First-principles data

When interstitial H (1.8 Å into the orthorhombic Hf0.5Zr0.5O2 from the electrode's outer plane that the polarization points towards; nearest its centre are H at 0.0 Å, Ti at 1.8 Å and Zr at 2.0 Å) in a stack of orthorhombic Hf0.5Zr0.5O2 between TiN(111) electrodes is calculated with PBEsol on r2SCAN geometries (remark: atoms' shifts narrowly missed their lab check; one small model of the interface; the stack's own moments are left out), the initial-state Ti 2p BE with the defect minus that without it, for one atom 1.8 Å from the defect center is 0.11 eV, the initial-state Zr 3d BE with the defect minus that without it, for one atom 2.0 Å from the defect center is 0.22 eV, the initial-state Zr 3d BE with the defect minus that without it, for one atom 2.2 Å from the defect center is 0.06 eV, the initial-state O 1s BE with the defect minus that without it, for one atom 2.3 Å from the defect center is -0.04 eV, the initial-state O 1s BE with the defect minus that without it, for one atom 2.7 Å from the defect center is -0.34 eV and the initial-state O 1s BE with the defect minus that without it, for one atom 2.8 Å from the defect center is -0.13 eV.